Simulation summary

A complex of carbon substituting for oxygen and nitrogen substituting for oxygen in m-ZrO2 (charge +1, at a 3-fold site of O, C1 symmetry, atom: the defect's N, with 1 C and 3 Zr as neighbours) was studied in r2SCAN meta-GGA, where its Einstein wavenumber ν̃_E in the stiffest direction with the remaining atoms held fixed equals 1023 cm⁻¹, its Einstein-oscillator wavenumber ν̃_E for one atom vibrating along its second-stiffest axis in an otherwise rigid lattice equals 537 cm⁻¹ and its lowest principal Einstein frequency of the atom with the rest of the lattice held fixed equals 380 cm⁻¹.
Within r2SCAN meta-GGA, a complex of aluminum substituting for scandium and a hydrogen interstitial in bixbyite Sc2O3 (charge +1, C1 symmetry, atom: the defect's H, with 1 O and 1 Sc as neighbours) is found to have an Einstein wavenumber ν̃_E in the stiffest direction with the remaining atoms held fixed of 3120 cm⁻¹, an Einstein-oscillator wavenumber ν̃_E for one atom vibrating along its second-stiffest axis in an otherwise rigid lattice of 1043 cm⁻¹ and a lowest principal Einstein frequency of the atom with the rest of the lattice held fixed of 842 cm⁻¹.
A complex of sodium substituting for zinc and a lithium interstitial in zincite (ZnO) (charge 0, Cs symmetry, atom: the defect's Li, with 3 O, 1 Na and 5 Zn as neighbours) was studied in r2SCAN meta-GGA (remark: the structure may be metastable in r2SCAN), where its Einstein wavenumber ν̃_E in the stiffest direction with the remaining atoms held fixed equals 595 cm⁻¹, its Einstein-oscillator wavenumber ν̃_E for one atom vibrating along its second-stiffest axis in an otherwise rigid lattice equals 481 cm⁻¹ and its lowest principal Einstein frequency of the atom with the rest of the lattice held fixed equals 380 cm⁻¹.
Within r2SCAN meta-GGA, a complex of antimony substituting for germanium and silicon substituting for germanium in tetragonal GeO2 (charge +1, C2v symmetry, atom: the defect's Si, with 6 O as neighbours) is found to have an Einstein wavenumber ν̃_E in the stiffest direction with the remaining atoms held fixed of 594 cm⁻¹, an Einstein-oscillator wavenumber ν̃_E for one atom vibrating along its second-stiffest axis in an otherwise rigid lattice of 496 cm⁻¹ and a lowest principal Einstein frequency of the atom with the rest of the lattice held fixed of 389 cm⁻¹.
A complex of carbon substituting for sulfur and carbon substituting for sulfur in molybdenite (MoS2) [P63/mmc, #194] (2H polytype, at the measured lattice, charge -1, D3h symmetry, atom: one of the defect's two C, with 1 C and 3 Mo as neighbours) was studied in r2SCAN meta-GGA, where its Einstein wavenumber ν̃_E in the stiffest direction with the remaining atoms held fixed equals 653 cm⁻¹, its Einstein-oscillator wavenumber ν̃_E for one atom vibrating along its second-stiffest axis in an otherwise rigid lattice equals 650 cm⁻¹ and its lowest principal Einstein frequency of the atom with the rest of the lattice held fixed equals 583 cm⁻¹.
Within r2SCAN meta-GGA, a complex of sulfur substituting for oxygen and yttrium substituting for hafnium in monoclinic HfO2 (charge +3, at a 3-fold site of O, C1 symmetry, atom: the defect's S, with 3 O, 3 Hf and 1 Y as neighbours) (remark: the structure may be metastable in r2SCAN; may depend on the cell's size and k-points) is found to have an Einstein wavenumber ν̃_E in the stiffest direction with the remaining atoms held fixed of 493 cm⁻¹, an Einstein-oscillator wavenumber ν̃_E for one atom vibrating along its second-stiffest axis in an otherwise rigid lattice of 412 cm⁻¹ and a lowest principal Einstein frequency of the atom with the rest of the lattice held fixed of 317 cm⁻¹.
A complex of sulfur substituting for carbon and titanium substituting for silicon in 4H-SiC (4H polytype, charge +2, C3v symmetry, atom: the defect's S, with 3 Si and 1 Ti as neighbours) was studied in RPBE at r²SCAN's lattice, where its Einstein wavenumber ν̃_E in the stiffest direction with the remaining atoms held fixed equals 395 cm⁻¹.
Within r2SCAN meta-GGA, a complex of a hydrogen interstitial and a hydrogen interstitial in zinc-blende ZnSe (charge 0, D2d symmetry, atom: one of the defect's two H, with 1 H as neighbours) is found to have an Einstein wavenumber ν̃_E in the stiffest direction with the remaining atoms held fixed of 3030 cm⁻¹, an Einstein-oscillator wavenumber ν̃_E for one atom vibrating along its second-stiffest axis in an otherwise rigid lattice of 597 cm⁻¹ and a lowest principal Einstein frequency of the atom with the rest of the lattice held fixed of 343 cm⁻¹.